First-principles data

| formula | space group | case | theory | remark | surface energy [J/m²] |
|---|---|---|---|---|---|
| Ta₄NbMo₅ | No. 123 | (110) surface, 4.5 Å film | HSE06 | doubtful: it includes the strain energy of another functional's geometry | 3.0 |
| Rh₃Al | No. 139 | (100) surface, 7.6 Å film | PET-MAD-S 1.6 (machine-learned potential) | - | 2.3 |
| MoPt | No. 123 | (101) surface, 9.0 Å film | BEEF-vdW | - | 2.1 |
| Rh₂Zn₄GeSi | No. 187 | (112̄0) surface, 8.1 Å film | r2SCAN | doubtful: the cells may differ in a second way, such as a distortion that only some of them made, so their differences needn't come from the stated change | 1.3 |
| Zr4WZn3 | P4/mmm | (110) surface, 11.8 Å film | HSE06 | doubtful: it includes the strain energy of another functional's geometry | 2.0 |
| manganese hexafluorotitanate | No. 225 | (001) surface, 11.9 Å film | HISS | doubtful: it includes the strain energy of another functional's geometry | 0.3 |
| Ag₄Zn₃ | No. 139 | (100) surface, 4.6 Å film | r2SCAN | - | 1.1 |
| TiRh3 | P63/mmc | (0001) surface, 10.8 Å film | SevenNet-0 (machine-learned potential) | - | 1.7 |
| Sr₂VN₃ | No. 15 | (001) surface, 12.2 Å film | PBEsol | - | 1.0 |
| Hf₂PdCu₂ | No. 127 | (100) surface, 13.6 Å film | r²SCAN+SOC | doubtful: it includes the strain energy of another functional's geometry | 2.0 |
| θ-tantalum nitride | - | (112̄0) surface, 7.3 Å film | SevenNet-0 (machine-learned potential) | - | 2.0 |
| Ti₂Pt₃ | No. 63 | (001) surface, 6.9 Å film | HSE06 | doubtful: it includes the strain energy of another functional's geometry | 1.7 |
| HfZrRuCo | No. 216 | (110) surface, 6.7 Å film | r2SCAN | - | 2.2 |
| plutonium trichloride | No. 176 | (0001) surface, 8.3 Å film | MS0 | doubtful: it includes the strain energy of another functional's geometry | 0.0 |
| OsTe2 | Pnnm | (010) surface, 16.0 Å film | MACE-MPA-0 (machine-learned potential) | - | 0.8 |
| RbAgF₂ | No. 166 | (112̄0) surface, 12.3 Å film | HSEsol+SOC | doubtful: it includes the strain energy of another functional's geometry | 0.2 |
| Ti₈AlSb₂ | No. 12 | (001) surface, 12.7 Å film | PBEsol | - | 1.5 |
| YAl | No. 221 | (110) surface, 12.6 Å film | HSEsol | doubtful: it includes the strain energy of another functional's geometry | 1.3 |
| NaBeP | No. 129 | (100) surface, 7.5 Å film | WC | doubtful: it includes the strain energy of another functional's geometry | 0.6 |
| CsCl₂ | No. 12 | (010) surface, 11.8 Å film | HSE03 | doubtful: it includes the strain energy of another functional's geometry | 0.2 |
| antimony selenide | No. 11 | (010) surface, 6.0 Å film | r²SCAN+SOC | doubtful: it includes the strain energy of another functional's geometry | 0.3 |
| BaTiRhP₂ | No. 119 | (100) surface, 5.9 Å film | r2SCAN | doubtful: it includes the strain energy of another functional's geometry | 1.5 |
| Ca₃InN₃ | No. 63 | (001) surface, 7.5 Å film | r²SCAN+rVV10 | doubtful: it includes the strain energy of another functional's geometry | 0.8 |
| CdZnO2 | Pna21 | (100) surface, 11.8 Å film | PBEsol | - | 0.9 |
| ZrRh₅Al₄ | No. 123 | (110) surface, 8.4 Å film | HISS | doubtful: it includes the strain energy of another functional's geometry | 2.3 |
| Ir₂Co | No. 139 | (001) surface, 10.9 Å film | SevenNet-l3i5 (machine-learned potential) | - | 2.6 |
| ZrTi₄Co | No. 123 | (101) surface, 11.4 Å film | PBEsol | - | 2.1 |
| Pb₄SnSe₂Te₃ | No. 12 | (010) surface, 8.9 Å film | HSE06 | doubtful: it includes the strain energy of another functional's geometry | 0.2 |
| Pt₂Pd | No. 139 | (110) surface, 3.9 Å film | r2SCAN | - | 2.0 |
| MoNi2Cu | P4/mmm | (110) surface, 7.3 Å film | PBEsol | - | 2.6 |
| SrCa₂Mg₂Ga₂ | No. 166 | (112̄0) surface, 12.1 Å film | BEEF-vdW | doubtful: it includes the strain energy of another functional's geometry | 0.7 |
| Fe₄NiAl₅ | No. 123 | (110) surface, 8.1 Å film | r2SCAN | - | 1.4 |